Simulation summary

With r2SCAN, we obtain for interstitial N at the coincidence interface of C54 TiSi2(001) with N-terminated wurtzite AlN(000-1) (most stable interstitial site, one solute atom per 0.79 nm², matched at 4:9 surface cells, rotated by 0.1°, AlN strained by 2.5% and 1.9%, with a the shortest axis and c the longest) (remark: not checked against measurements; an idealized interface, with no sites tried inside the AlN) a ΔE for moving the solute from an interstitial site in bulk TiSi2 to the segregation site (negative = downhill) of -2.11 eV.